Q: What does DFT (r2SCAN) give for AgBSe2(110) surface (I-42d) (t_film = 6.0 Å)?
A: The surface energy per unit area is 0.2 J m⁻².

Q: What does DFT (LDA) give for MgCdSSe(11-20) surface (P3m1) (t_film = 8.3 Å) (remark: doubtful: it includes the strain energy of another functional's geometry)?
A: The surface energy per unit area is 0.6 J m⁻².

Task: estimate the SevenNet-l3i5 (machine-learned potential) result for the (100) surface of LaSeCl (Pnma) (7.5 Å film).
Answer: surface energy per unit area 0.6 J m⁻²

Task: estimate the DFT (PBEsol) result for Cd4ZnS5(100) surface (Imm2) (t_film = 8.1 Å).
Answer: surface energy per unit area 0.4 J m⁻²

Q: What does DFT (r2SCAN) give for Nb8Ir(100) surface (I4/mmm) (t_film = 9.7 Å)?
A: The surface energy per unit area is 2.9 J m⁻².

Q: What does DFT (r2SCAN) give for the (10-10) surface of CoCuSn2 (P-3m1) (6.9 Å film)?
A: The surface energy per unit area is 1.1 J m⁻².

Task: estimate the DFT (r2SCAN) result for ScNiP(100) surface (Pnma) (t_film = 6.3 Å).
Answer: surface energy per unit area 2.1 J m⁻²

Task: estimate the EAM (force field) result for Co2Ni(101) surface (I4_1/amd) (t_film = 10.3 Å).
Answer: surface energy per unit area 2.2 J m⁻²

Task: estimate the DFT (r2SCAN) result for InGaTe3(001) surface (P2_1/c) (t_film = 11.0 Å).
Answer: surface energy per unit area 0.3 J m⁻²

Task: estimate the SevenNet-0 (machine-learned potential) result for Bi3Se3O(0001) surface (P6_3/m) (t_film = 12.1 Å).
Answer: surface energy per unit area 0.0 J m⁻²

Task: estimate the DFT (r2SCAN) result for HfMn6Sn6(10-11) surface (P6/mmm) (t_film = 4.1 Å) (remark: doubtful).
Answer: surface energy per unit area 0.9 J m⁻²

Q: What does DFT (PBEsol) give for In2GeSTe2(11-20) surface (P3m1) (t_film = 4.1 Å)?
A: The surface energy per unit area is 0.2 J m⁻².

Task: estimate the BEEF-vdW result for NiZn13(100) surface (C2/m) (t_film = 10.4 Å) (remark: doubtful: it includes the strain energy of another functional's geometry).
Answer: surface energy per unit area 0.7 J m⁻²

Task: estimate the HISS result for CaScNi2Al4(010) surface (Amm2) (t_film = 10.0 Å) (remark: doubtful: it includes the strain energy of another functional's geometry).
Answer: surface energy per unit area 1.6 J m⁻²

Task: estimate the DFT (PBEsol) result for zinc germanium dinitride(11-20) surface (R3m) (t_film = 8.0 Å).
Answer: surface energy per unit area 1.4 J m⁻²

Q: What does DFT (r2SCAN) give for wolframite nickel tungsten oxide(010) surface (t_film = 16.9 Å) (remark: not the ground state)?
A: The surface energy per unit area is 1.1 J m⁻².

Task: estimate the PET-OMAD-S (machine-learned potential) result for TaCo(110) surface (Cmcm) (t_film = 8.5 Å).
Answer: surface energy per unit area 2.6 J m⁻²

Task: estimate the WC result for BaAuO2(11-20) surface (P6_3/mmc) (t_film = 10.5 Å) (remark: doubtful: it includes the strain energy of another functional's geometry).
Answer: surface energy per unit area 0.4 J m⁻²

Task: estimate the SevenNet-0 (machine-learned potential) result for the (001) surface of SrLaCo (Cmcm) (7.9 Å film).
Answer: surface energy per unit area 0.3 J m⁻²

Q: What does DFT (r2SCAN) give for V3W(110) surface (Fm-3m) (t_film = 10.6 Å)?
A: The surface energy per unit area is 2.9 J m⁻².

Q: What does PET-OMat-S (machine-learned potential) give for Mg2Zn3SSe4(010) surface (Cm) (t_film = 8.1 Å)?
A: The surface energy per unit area is 0.4 J m⁻².

Q: What does MS-PBEl give for the (111) surface of Mg6Ga2N (Fm-3m) (5.0 Å film) (remark: doubtful: it includes the strain energy of another functional's geometry)?
A: The surface energy per unit area is 0.7 J m⁻².

Task: estimate the hybrid DFT (HSE06) result for HfMn2P2(100) surface (I4/mmm) (t_film = 3.8 Å) (remark: doubtful: it includes the strain energy of another functional's geometry).
Answer: surface energy per unit area 0.0 J m⁻²

Q: What does LDA+U give for ferrous niobate(001) surface (C2/m) (t_film = 6.0 Å) (remark: doubtful: it includes the strain energy of another functional's geometry)?
A: The surface energy per unit area is 1.4 J m⁻².